Within LDA, Ta₂ReS₅Se in Cm (remark: doubtful: it includes the strain energy of another functional's geometry) is found to have an enthalpy of formation of -1.14 eV per atom.

Within r²SCAN, ordered In₀.₂Ga₀.₈P₀.₈As₀.₂ in R3m is found to have an enthalpy of formation of -0.46 eV per atom.

ZrSc₃Co₈Al₄ in Pm3̄m was studied in GGA-PBEsol, where its enthalpy of formation equals -0.46 eV per atom.

Sc4ZrPd5 in P4/mmm was studied in BLYP (remark: doubtful: it includes the strain energy of another functional's geometry), where its enthalpy of formation equals -0.89 eV per atom.

Within SevenNet-l3i5 (machine-learned potential), Mg₂AgGaS₄ in I4̄2m is found to have an enthalpy of formation of -0.97 eV per atom.

Within r²SCAN, Zr₅Ti₂N₇ in R3̄m is found to have an enthalpy of formation of -1.91 eV per atom.

ZrNi₂In₅ in I4/mmm was studied in r²SCAN, where its enthalpy of formation equals -0.23 eV per atom.

Cs₄Co₂Se₃SF₂ in Cm was studied in GGA-PBEsol, where its enthalpy of formation equals -1.24 eV per atom.